According to DD-PBE0 on HSE06 geometries, Au on Ga's site in wurtzite GaN (space group P63mc) (charge -1, spin 1/2, about C3v symmetry, nucleus: Ga with 4 N at 1.92 to 1.96 Å, 3.21 Å from the atom with the most spin, mean of 3 alike) has a quadrupole coupling eQVzz/h of ⁶⁹Ga of 8.65 MHz and a net spin on the atom (in its Voronoi cell) of 0.000 electrons.